As3Ba3Ga in Pnma, #62 was studied in r²SCAN+rVV10, where its mean Bader basin volume (Ba) equals 29.8 Å³, its mean Bader basin volume (Ga) equals 15.6 Å³ and its mean Bader basin volume (As) equals 40.7 Å³.